## pristine (001) facet of C54-type TiSi2, surface Ti atom (bonded to 8 Si, and to Cl of the adsorbate; level with the adsorbate-free surface's top heavy atom; one of 3 alike) beside reacted WCl5 (split into Cl4W (on Si and Ti) and Cl (on Ti)), coverage 0.64 per nm²
r2SCAN on r2SCAN+rVV10 geometries results
remark: the thin slab distorts; the surface is metastable, as it has a lower form; other products may be lower
ground-state QTAIM charge of Ti: 1.28 e
Bader charge on Ti in the core-hole state, including the charge of the hole: 0.89 e
ground-state local spin moment of Ti: -0.01 Bohr magnetons
local spin moment ms(Ti) with the core hole present: 0.19 Bohr magnetons
full span of initial-state Ti 2p3/2 XPS shifts within the set of like atoms (highest − lowest): 0.28 eV

## Mo(110) bearing 0.5 ML O at threefold hollow sites in a (2×1) arrangement, band of the antisymmetric N-H stretch of weakly hydrogen-bonded NH2 bonded to two Mo (one mode per cell) at the reacting site after the step NH3 → NH2* + H* (NH3 dissociates at a bond to H), 1.1 nm² cell
r2SCAN+rVV10 results
remark: such values missed their lab check in r2SCAN+rVV10; the product may have lower forms; rough for a hydrogen-bonded group
anharmonic vibrational frequency in the Morse approximation: 3307 cm-1

## polar o-HfO2 (101) (bulk Pmn2_1, free-standing slab, 6 cation layers), indexed on a 3.4 × 5.1 × 3.8 Å cell, with 1 H2O taken up on each face per 26 Å² cell, faces named by its polarization as cut
r2SCAN+rVV10 results
remark: not checked against measurements; the film left that phase as it relaxed, and what it became depends on the search; sensitive to the arrangement of H; the k-mesh can miss a band edge
ionization energy (IE) of the surface toward which the polarization points: 6.71 eV
E_vac − E_VBM at the negative polar surface: 7.04 eV
electron affinity (EA) on the face with positive polarisation charge: 1.95 eV
electron affinity of the negative polar surface: 2.28 eV
theoretical bandgap energy (counting any surface states): 4.76 eV

## Ru(10-15) substrate under thermal ALD of Ru (Ru(cymene)(chd) dose, then O2, then H2), doses: 10 Pa for 2 s then 100 Pa for 10 s then 100 Pa for 10 s, with 5 s purges, chd: 1,3-cyclohexadiene, cymene: p-cymene
a mean-field microkinetic model on RPBE//rev-vdW-DF2 (worse than guessing on published processes) results
remark: this model missed its lab check; every site acts as a step edge in the model; the precursor already loosens a ligand as it lands; the model has no sink for the precursor's carbon, so any that stays limits growth; unlimited, CVD-like growth from an endless supply of gas
net Ru atom uptake per ALD cycle at 200 °C: 20 atoms/nm²
net Ru atom uptake per ALD cycle at 300 °C: 33000 atoms/nm²

## amorphous 2:1:2 indium-gallium-zinc oxide, O atom (bonded to 1 In and 2 Ga at 1.89 to 2.17 Å), defect-free, quenched sample 6
HSE06 on r2SCAN geometries results
remark: such values missed their lab check; a learned potential made the glass
C_Q(¹⁷O): 4.00 MHz

## (101)-oriented α-cristobalite SiO2 with a single-silanol surface concentration of 4.9 × 10¹⁴ cm⁻², Cl atom (in Cl2H2O2V; bonded to V; accepting an H bond from O) of the adsorbed product of the step O-VOCl2* + H2O → O-VCl2(OH)2* (earlier: VOCl3 binds at O-H and loses Cl as HCl), coverage 0.61 per nm²
r2SCAN+rVV10 results
remark: the product may have lower forms
Cl–V bond length: 2.38 Å
d(H···A) of the H-bond accepted from O: 2.27 Å
Δz above the uppermost heavy atom of the adsorbate-free surface: 2.6 Å

## IrCl(CO)3 adsorbed on Al/Ir-terminated IrAl(110) precovered with 5.9 Cl per nm², 1.02 nm² cell
rev-vdW-DF2 results
remark: this method missed its lab check on clean surfaces; the layer rearranges into a higher form than its reference, and a lower one may exist; an adsorbed state may be short-lived
adsorption energy E_ads (negative = bound): -2.17 eV

## 4H-silicon carbide, N–H complex (N_{C}–H_{i}), in its lowest form at each charge
r2SCAN results
remark: not checked against measurements
defect relaxation volume for q = 0: -0.1 Å³
rate of change of formation energy with (001) in-plane biaxial tensile strain at charge 0: 25 meV/%
strain sensitivity of the defect formation energy under [100] uniaxial tensile stress, signed minimum over orientations (q = 0): -1 meV/%
highest slope of formation energy vs. tensile strain among defect orientations, uniaxial stress along [100], charge 0: 32 meV/%

## F-covered Ag(100) at a coverage of 6.0 F atoms/nm², starting from the clean surface, removal of one surface atom as Ag(g), 1.33 nm² cell
r2SCAN+rVV10 results
remark: not checked against measurements; an upper bound
lowest removal energy found among the sites, with any ligands supplied by the surface: 3.60 eV

## rutile GeO2 (P42/mnm), Cr on Ge's site, net spin 2 μB at charge 0 and 3 μB at charge -1
HSE06 results
(0/−) thermodynamic transition level above the valence band edge: 1.54 eV
(0/−) thermodynamic transition level below the conduction band edge: 2.23 eV

## α-alumina, vanadium replacing Al, charge -1, spin 3/2, about C3 symmetry, nucleus: Al with 6 O at 1.86 to 1.99 Å, 3.51 Å from the atom with the most spin, mean of 3 alike
DD-PBE0 on HSE06 geometries results
²⁷Al CQ: -5.31 MHz
local spin population from Voronoi analysis: 0.003 electrons

## amorphous 2:3:1 indium-gallium-zinc oxide, H atom (of a hydroxyl; nearest O at 0.984 and 1.94 Å; its O has In at 2.23 Å (which has 6 O), In at 2.26 Å (5 O), In at 2.40 Å (6 O)) at interstitial H (charge +1; as a hydroxyl; nearest metals Ga at 2.5 Å, In at 2.6 Å, In at 2.6 Å, In at 2.8 Å and Zn at 3.2 Å)
r2SCAN results
remark: such values missed their lab check, which had only other elements; a learned potential made the glass; includes a lasting rearrangement of the glass
²H quadrupole coupling C_Q (eQV_zz/h): 0.241 MHz
asymmetry parameter η of the electric field gradient tensor: 0.06